With r2SCAN, we obtain for CsBS2 in Immm a crystal density of 2.75 g/cm^3, an energy relative to competing phases of 51 meV atom⁻¹ and a cohesive energy of the solid of 4.17 eV/atom.
With HSE06, we obtain for orthorhombic Al7HfTa16O48 in Fmmm a calculated band gap E_g of 0.07 eV.
Calculations on the (11-1) face of monoclinic Zn2InSb5 in Cm with RPBE yield an E_surf of 0.01 J/m^2.
Calculations on the (21-31) face of rhombohedral Y2Rh3Al in R-3m with r2SCAN+rVV10 yield an E_surf of 1.95 J/m^2.